Calculated properties

Formula; Symmetry; System; Theory; Transition level above valence band (+2/+1) [eV]; Transition level below conduction band (+2/+1) [eV]; Transition level above valence band (+1/0) [eV]; Transition level below conduction band (+1/0) [eV]; Transition level above valence band (0/-2) [eV]; Transition level below conduction band (0/-2) [eV]
KNaTe; Pnma; interstitial Te; r2SCAN+rVV10 with HSE06 band edges; 0.04; 2.85; 0.43; 2.46; 2.57; 0.33